{"formula": "InNbS3", "sg": "P21/m", "case": "-0.5% biaxial strain in the (100) plane", "xc": "rev-vdW-DF2", "electronic density of states near the Fermi level (within about 0.2 eV) [states/eV per atom]": 0.201, "elastic strain energy [meV/atom]": 0.477, "average in-plane stress (σxx + σyy)/2 (tensile > 0) [GPa]": -0.632}
{"formula": "Cs2Ca2H2Cl3F", "sg": "#67", "xc": "r²SCAN+SOC", "volume [Å^3/atom]": 25.7}
{"formula": "B2PAs", "sg": "#122", "case": "ε_[001] = +1.6%, uniaxial", "xc": "r2SCAN", "effective mass of electrons [mₑ]": 0.29}
{"formula": "YZr2Co3", "sg": "#123", "xc": "PBEsol", "DOS spin polarization near EF [%]": -6.53}
{"formula": "ZrAuSn", "sg": "#62", "xc": "r2SCAN", "calculated E_gap [eV]": 0.00}
{"formula": "tetragonal CaTiO3", "case": "shear strain of +0.75% between the [100] and [001] directions", "xc": "r2SCAN", "calculated E_gap [eV]": 2.74, "experiment": "unstrained CaTiO3 (Pnma): band gap = 3.4 eV"}
{"formula": "Co2NiGe3", "sg": "#123", "xc": "r2SCAN", "electronic density of states near the Fermi level (within about 0.2 eV) [states/eV per atom]": 0.347, "DOS spin polarization near EF [%]": 10.00, "maximum site-projected spin moment [Bohr magnetons]": 0.978}
{"formula": "ScCr2AlO6", "sg": "#146", "case": "ε_[0001] = +1.6%, uniaxial", "xc": "M06", "maximum site-projected spin moment [Bohr magnetons]": 3.006}
{"formula": "UPtGa5", "sg": "#123", "xc": "HSE06", "remark": "doubtful: the cells may be in different spin or electronic states, so their differences needn't come from the stated change", "ΔHf [eV per atom]": -0.66}
{"formula": "KIrS2", "sg": "#166", "xc": "PBEsol", "K0 [GPa]": 77}
{"formula": "C6HF5O", "sg": "#9", "case": "-3% strain along the [100] axis, no transverse cell relaxation", "xc": "LDA", "calculated E_gap [eV]": 3.50}
{"formula": "TaNb4Ru5", "sg": "P2/m", "case": "at 2.5 GPa", "xc": "LDA", "electronic density of states near the Fermi level (within about 0.2 eV) [states/eV per atom]": 0.664}
{"formula": "Pt3Ni3Mg2", "sg": "#47", "xc": "r2SCAN", "volume [Å^3/atom]": 13.6}
{"formula": "monoclinic AlNbO4", "case": "+1.5% strain along the [010] axis, no transverse cell relaxation", "xc": "evGW0@PBEsol", "calculated lowest direct bandgap [eV]": 6.387}
{"formula": "Rh3Ni3Ru2Al8", "sg": "P4/mmm", "xc": "HISS", "electronic density of states near the Fermi level (within about 0.4 eV) [states/eV per atom]": 0.211}
{"formula": "Hf2Pd2GaBi", "sg": "#115", "xc": "vdW-DF3-opt1", "C33 [GPa]": 183.8, "C44 [GPa]": 57.60, "Poisson's ratio (Hill)": 0.326, "longitudinal acoustic velocity (polycrystalline average) [km/s]": 4.141, "isotropic aggregate VS [km/s]": 2.106, "Debye temperature from elastic wave velocities [K]": 256.7}
{"formula": "Li2HgSnS2Te2", "sg": "Fmm2", "xc": "PBEsol", "remark": "doubtful: it relaxed to a cell whose proportions differ from the given one's by over 8%", "ΔHf [eV per atom]": -0.57}
{"formula": "NbV5", "sg": "#65", "xc": "PBEsol", "volume [Å^3/atom]": 13.8}
{"formula": "TaMoN2", "sg": "#25", "case": "ordered, space group Pmm2, 17% unlike pairs", "xc": "rev-vdW-DF2", "remark": "doubtful: it includes the strain energy of another functional's geometry", "ΔHf [eV per atom]": -0.99}
{"formula": "Nb7Mo", "sg": "P4/mmm", "case": "+1.5% biaxial strain in the (110) plane", "xc": "r2SCAN", "electronic density of states near the Fermi level (within about 0.2 eV) [states/eV per atom]": 1.269, "average in-plane stress (σxx + σyy)/2 (tensile > 0) [GPa]": 1.831}
{"formula": "Sb3AlN2As2", "sg": "#156", "xc": "PBEsol", "volume [Å^3/atom]": 22.2}
{"formula": "VW3N5", "sg": "#8", "case": "lattice parameters set to Nb3VN5 values", "xc": "r2SCAN", "mean NN distance [Å]": 2.062, "mean distance d_avg of the 6 nearest atoms from the W site [Å]": 2.144}
{"formula": "Rh5Fe", "sg": "#123", "xc": "PBEsol+DMFT", "remark": "not the ground state", "maximum PM-phase persistent d-shell moment [Bohr magnetons]": 2.024, "largest instantaneous d-electron local moment [Bohr magnetons]": 2.544}
{"formula": "RuIrNi3Al5", "sg": "#99", "xc": "MS1", "electronic density of states near the Fermi level (within about 0.2 eV) [states/eV per atom]": 0.415}
{"formula": "TiAl3-type Pd3In", "case": "ε_[100] = -3%, uniaxial", "xc": "PET-OMat-S (machine-learned potential)", "elastic strain energy [meV/atom]": 3.821, "applied uniaxial stress (σ > 0 for tension) [GPa]": -2.466}
{"formula": "infinite-layer nickelate GdNiO2", "xc": "HSEsol", "magnetic moment [μB/atom]": 2.00}
{"formula": "SnSi3Sb4S4", "sg": "#1", "xc": "r²SCAN+D3(BJ)", "remark": "doubtful: it includes the strain energy of another functional's geometry", "ΔHf [eV per atom]": -0.25}
{"formula": "NaGaTe2", "sg": "#115", "case": "lattice parameters set to AgGaTe2 values", "xc": "HSE06", "optical reflectivity at a wavelength of 589 nm [%]": 21.69, "refractive index at 589 nm": 2.728, "extinction coefficient at 589 nm": 0.190, "refractive index at 193 nm": 2.559, "extinction coefficient at 193 nm": 1.983}
{"formula": "In5N2Sb3", "sg": "#44", "case": "3 GPa", "xc": "PET-OMat-S (machine-learned potential)", "volume [Å^3/atom]": 23.0}
{"formula": "Rb2SrSn2Se4", "sg": "C2/m", "xc": "HSE06", "volume [Å^3/atom]": 33.8}
{"formula": "HgF", "sg": "I4/mmm", "xc": "HSEsol", "calculated E_gap [eV]": 2.44}
{"formula": "Y2Co2In", "sg": "#127", "xc": "r2SCAN", "remark": "doubtful", "magnetic moment [μB/atom]": 0.35}